Computed values

At the ωB97M-V//ωB97X-D3(BJ) level, the gas-phase dissociation Ag(NH3) → Ag + NH3 (remark: not checked against measurements) shows a bond dissociation energy at 0 K of 0.24 eV.
According to ωB97M-V//r2SCAN+rVV10, H2O adsorbed on Si(100)-(2×1), with one OH and one H on each dimer, and every OH on the same side of the row (coverage 0.85 per nm², intact) (remark: not checked against measurements) has an adsorption energy (negative if bound) of -0.63 eV.
At the transition-state theory with Eckart tunneling on PW6B95-D3(BJ)//ωB97X-D3(BJ) level, the gas-phase silylation Al(CH3)2Cl + SiH2Cl2 → Al(SiHCl2)(CH3)Cl + CH4 (remark: not checked against measurements) shows a log10 of the rate constant in cm³ molecule⁻¹ s⁻¹ (100 °C, high-pressure limit) of -32.8, a log10 of the rate constant in cm³ molecule⁻¹ s⁻¹ (200 °C, high-pressure limit) of -29.1, a log10 of the rate constant in cm³ molecule⁻¹ s⁻¹ (300 °C, high-pressure limit) of -26.6 and a log10 of the rate constant in cm³ molecule⁻¹ s⁻¹ (400 °C, high-pressure limit) of -24.8.
At the r2SCAN meta-GGA level, a Ga atom (neighbours O at 1.86, 1.89, 1.92, 1.97 and 2.05 Å; nearest metal Ga at 2.75 Å; 4.2 Å from the defect) at interstitial H (charge 0; as H on metal; nearest metals Zn at 1.6 Å, Ga at 3.5 Å, Ga at 4.1 Å, Ga at 4.2 Å and In at 4.4 Å) in InGaZnO₄ in a low-density amorphous state at 4.75 g/cm³ (remark: a learned potential made the glass; this method's Ga and In couplings were 30 to 70% too small in two measured radicals; the isotropic part lacks core polarization; this form is never the stable one in HSE06) shows an isotropic ⁶⁹Ga hyperfine coupling of -29.9 MHz, a principal ⁶⁹Ga hyperfine value (smallest in size) of -28.2 MHz, a principal ⁶⁹Ga hyperfine value (middle in size) of -30.6 MHz and a principal ⁶⁹Ga hyperfine value (largest in size) of -31.0 MHz.
According to PBEsol on rescaled r2SCAN geometries (VASP), Al_Ru at the ISF on the (111) plane in Ru (Fm3̄m) (with respect to the same site in the bulk) (remark: not checked against measurements; the reference site may not be converged) has a site energy (1.1 Å from the fault's middle, in hexagonal stacking) of 0.318 eV, a site energy (3.2 Å from the fault's middle, in cubic stacking) of 0.080 eV and a site energy (5.4 Å from the fault's middle, in cubic stacking) of -0.080 eV.
At the DFT (PBEsol) level, the band of the O-H stretch of weakly hydrogen-bonded OH bonded to two Al (the higher in wavenumber of 2 such; one mode per cell) at the reacting site after the step O-H* + SiMe2(NMe2)2 → O-SiMe2(NMe2)* + HNMe2 on hydroxyl-covered (0001) face of alpha-Al₂O₃ with 15.3 bridged OH groups/nm² (1.4 nm² surface cell) (remark: such values missed their lab check in r2SCAN+rVV10; the product may have lower forms) shows a harmonic wavenumber of 3750 cm-1.
At the HSE06-D3(BJ)//r2SCAN+rVV10 with a ωB97M-V cluster correction level, the etch step (*O)3Hf(OH) + HF(g) + H2O(g) → (*O)3HfF + H2O(g) + H2O(g) (HF replacing OH, with H2O as the proton's relay; Hf in place of the reacting Si atom) on α-cristobalite SiO2(101) with 4.9 single silanols per nm² (1.63 nm² cell) (remark: not checked against measurements; a lower adsorbed state, with the proton already passed, may exist) shows a co-adsorption energy of both molecules before reaction (negative if bound) of -1.68 eV.
At the optB88-vdW//rev-vdW-DF2 level, CH₃C(CH₂)NH₂(a) → CH₃C(CH)NH₂(a) + H(a) on NiAl(110)-Al/Ni (remark: the same calculation in rev-vdW-DF2 missed its lab check) shows an activation barrier from the adsorbed reactant of 0.88 eV and an energy of the transition state relative to the gas-phase reactant of -0.09 eV.